First-principles data

r²SCAN predicts that AgPb2PuO6 in R3 has an electron effective mass of 18.00 m_e.
r²SCAN+U predicts that Cr2SnGeO8 in C2/m has an electron effective mass of 1.10 m_e.
r²SCAN gives Ag3In2(PO4)3 in C2/c an electron effective mass of 0.41 m_e.
r²SCAN+U gives CeScCl5 in P21/m an electron effective mass of 42.00 m_e.
r²SCAN predicts that Na2Cu3Ge4O12 in P-1 has an electron effective mass of 3.30 m_e.
r²SCAN predicts that HoNbO4 in C2/c has an electron effective mass of 1.90 m_e.
r²SCAN predicts that Li2(BF4)F in I41/amd has an electron effective mass of 0.72 m_e.
r²SCAN+U gives PbNiTeO6 in P-31c an electron effective mass of 0.26 m_e.
r²SCAN+U predicts that Pb2CrF7 in P21/c has an electron effective mass of 3.60 m_e.
r²SCAN+rVV10 predicts that C8H14O12Zn in P-1 has an electron effective mass of 3.50 m_e.
r²SCAN+U predicts that Tl3CdFe2F9 in C2 has an electron effective mass of 0.54 m_e.
r²SCAN+rVV10 gives RbAsS3 in P21 an electron effective mass of 0.73 m_e.